Calculated properties

HSE gives a neutral Cd vacancy in CdAl2S3Se in P1 (35-atom cell) a mean outward shift of the defect site's first shell of neighbours of -0.351 Å and a largest shift of a host atom of 1.018 Å.
HSE gives Si-site Ge (site 6 of 8) in molybdenum cobalt nickel silicide Mo₂Co₂Ni₃Si₈ in R3m, rhombohedral (site fraction 1/24) a density of states within about 0.4 eV of the Fermi level of 0.309 states/eV per atom.
GGA-PBEsol gives a (010) slab of CsClF₂ in Pnnm, orthorhombic (7.6 Å slab) an ionization potential of 6.94 eV.
MACE-MPA-0 (machine-learned potential) gives the strontium cobalt platinum oxide Sr₂CoPtO₆ in I4/m, tetragonal (remark: doubtful: it relaxed to a cell whose proportions differ from the given one's by over 8%; without LO-TO splitting) a top optical phonon of 474 cm⁻¹.
r²SCAN predicts that the (001) surface of Ag2CuIn4 in C2/m (5.4 Å film) has a density of states within about 0.2 eV of the Fermi level of 0.519 states/eV per atom.
HSE predicts that inverse perovskite Ca₃SnO has a calculated widest gap near the Fermi level of 0.375 eV and a calculated gap between filled and empty levels of 0.375 eV.
r2SCAN+D3(BJ)-ATM predicts that a neutral Se vacancy (site 1 of 2) in Cd₄SSe₃ in C2/m, monoclinic (pure-element reservoirs, 32-atom supercell) (remark: doubtful: it includes the strain energy of another functional's geometry) has a defect formation energy of 2.47 eV.
DFT-LDA gives Cl-site I (next to 6 Cs) in Cs₃Ag₂Cl₃Br₂ in Fmmm, orthorhombic (site fraction 1/9) (remark: doubtful: it includes the strain energy of another functional's geometry) a substitution energy of 0.45 eV.
GGA-PBEsol predicts that Zr₄C₂SbS in P-6m2, hexagonal has a lowest optical phonon at the zone centre (negative if imaginary) of 90.96 cm⁻¹.
HSE gives B8 aluminium phosphide a density of states within about 0.4 eV of the Fermi level of 0.114 states/eV per atom.
r²SCAN gives a (100) slab of PdAl₃ intermetallic in Pnma, orthorhombic (6.7 Å slab) a density of states within about 0.2 eV of the Fermi level of 0.172 states/eV per atom.
GGA-PBEsol predicts that a neutral Sn self-interstitial in K₂CdSn intermetallic in Cmcm, orthorhombic (32 atoms/cell) (remark: doubtful) has a net spin moment of the cell of 0.185 μB and a largest spin moment on one atom of 0.029 μB.